formula; space group; case; method; remark; result; experiment
Cr₃HfIn₂Se₁₆Ti₂Tl₄; P1̄; -; r²SCAN; -; "shear modulus of elasticity 14 GPa; Young's modulus E 36 GPa"; -
CuO₄Tc; Fd3̄m; -; r²SCAN+U; -; "shear modulus of elasticity 13 GPa; Young's modulus E 37 GPa"; -
AgPdTe4; P-3m1; -; optB86b-vdW; -; mean atomic volume 25.4 Å³ per atom; -
Hf₅N₁₀Sr₂Th₃; C2/m; -; r²SCAN; -; "shear modulus of elasticity 130 GPa; Young's modulus E 319 GPa"; -
Br₆HfMg; P3̄1c; -; r²SCAN+rVV10; -; "theoretical density 4.78 g/cc; E_hull (compound itself excluded from the hull) -13 meV atom⁻¹; E_coh 3.81 eV/atom"; -
AgCu₂Sc₂ (110); I4/mmm; -; r²SCAN; -; surface energy per unit area 1.30 J m-2; -
Al₅BiMg₃Te₉; P1; -; r²SCAN+rVV10; -; Young's modulus E 43 GPa; -
CuAg5Zn4Ga2; Pmm2; -; r²SCAN; -; bulk modulus K 100 GPa; -
Ge₈In₂N₁₄PbSr; P3; -; r²SCAN; -; "hydrogenic donor binding energy 3.4 meV; orbit radius of a donor electron in the hydrogenic model 57.3 Å; total (electronic + ionic) dielectric constant ε0 for screening of a point charge 37.7"; -
GeLi₄Mg₂S₈Si₃Te₄; P1; -; evGW0; -; theoretical bandgap 3.39 eV; -
CsRbPdTeO5; Pmmn; -; r²SCAN; -; magnetic moment 0.00 μ_B/atom; -
Al₃Ca; P6₃/mmc; -; r²SCAN; -; bulk modulus K 63 GPa; -
BeScAlO4; Pnma; -; r²SCAN; -; mean atomic volume 9.3 Å³ per atom; -
AlNiO₇Sm₃; P6₃; -; HSE; 4f levels left out; theoretical bandgap 4.69 eV; -
AlAsO₆Ti; P321; -; r²SCAN; -; magnetic moment 0.00 μ_B/atom; -
Hf7TeO16; P1; -; HSE; -; theoretical bandgap 4.26 eV; -
AgAuSe; C2/m; (11-1) surface; the study of adsorption in HSE06+D4 (starting from r²SCAN's structures); -; energy change on oxygen adsorption using the HSE06 hybrid functional with Grimme's D4 dispersion 2.68 eV; -
wurtsalt N₂ZnZr; -; -; HSE; -; theoretical bandgap 3.21 eV; -
Hf₃Pd₈TaTi₂; P4/mmm; -; r²SCAN; -; mean atomic volume 16.6 Å³ per atom; -
tungstic oxide (WO₃); R3c; -; r²SCAN+U; -; "theoretical density 7.17 g/cc; E_hull (compound itself excluded from the hull) 9 meV atom⁻¹"; WO3 (P21/c): density 7.27 g/cm³ (X-ray density)
Bi₂Se₄Sr; Imma; -; r²SCAN+rVV10; -; "theoretical density 6.29 g/cc; E_hull (compound itself excluded from the hull) 63 meV atom⁻¹; E_coh 3.49 eV/atom"; -
GePt₃ (100); Imma; -; r²SCAN; -; surface energy per unit area 1.46 J m-2; -
Ba₃BrCa₄ClH₁₂; P6̄; -; HSE; -; theoretical bandgap 3.75 eV; -
CuHfLiNd₃O₂₈S₄Te₄; P1; -; r²SCAN+U; "4f moments left out; the magnetic order is undecided"; magnetic moment 0.02 μ_B/atom; -